{"compound": "low-density amorphous structure of InGaZnO₄ at 4.75 grams per cubic centimetre", "system": "O vacancy with two H 3.0 Å away (charge +1; as H2; the missing O was bonded to 1 Ga and 2 Zn; the metals nearest to the vacant site are Ga at 1.8 Å, Zn at 2.6 Å, Zn at 2.8 Å, In at 3.1 Å and Ga at 3.7 Å)", "method": "LAK on r2SCAN geometries", "remark": "not checked against measurements; a learned potential made the glass; the structure isn't a minimum in HSE06; this form is never the stable one in HSE06", "standard deviation of the whole ESR pattern from In, Ga and H hyperfine splittings [mT]": 121.1, "standard deviation of the whole ESR pattern from In, Ga and H hyperfine splittings (without the nucleus that adds most) [mT]": 3.9, "participation ratio of the spin (as a share of a cell of about 170 atoms)": 0.025}